DFT results

Calculations on ZnBeAlSi2BN6 (space group P1) with DFT (r2SCAN) yield a ΔHf of -1.19 eV per atom.
With DFT (r2SCAN), we obtain for PdRuMoO6 (space group P312, No. 149) a ΔHf of -1.30 eV per atom.
Calculations on BaCoZnAs2 (space group Imma, No. 74) with DFT (r2SCAN) yield a ΔHf of -0.66 eV per atom.
Calculations on SrBiRuO6 (space group P312) with hybrid DFT (HSE06) yield a ΔHf of -1.39 eV per atom.
Calculations on Ba2Mn2Cu5Ge2As2 (space group I4/mmm, No. 139) with DFT (r2SCAN) yield a ΔHf of -0.42 eV per atom.
Calculations on Ga2Mo4O9 (space group P-3c1, No. 165) with r²SCAN+U yield a ΔHf of -1.98 eV per atom.
Calculations on La2CoTiS5 (space group Pmc21, No. 26) with r²SCAN+rVV10 yield a ΔHf of -1.87 eV per atom.
Calculations on Li2AlNF2 (space group P4/nmm, No. 129) with DFT (r2SCAN) yield a ΔHf of -2.54 eV per atom.